First-principles data

| formula | symmetry | case | theory | remark | photon energy of vertical emission on hole capture at charge +2, if radiative [eV] | E_abs for hole photoemission to the valence band from q = +3 (vertical) [eV] |
|---|---|---|---|---|---|---|
| monoclinic HfO2 | P21/c | N on O's site next to a vacancy of O, on the O site with 3 Hf neighbours at a mean 2.08 Å and the O site with 3 Hf neighbours at a mean 2.08 Å, net spin 0 μB at charge +3 and 1 μB at charge +2, in a metastable form at charge +2 | HISS | one charge is never the lowest (negative U); the host also self-traps holes; such values missed their lab check | 3.00 | 5.63 |